Simulation summary

When PdCoGeSi [Pmn21] is calculated with PET-OMat-S (machine-learned potential), the bulk modulus is 154 GPa.
We ran SevenNet-0 (machine-learned potential) on RuCo3 [P-6m2] and found that its volume is 11.9 Å³/atom.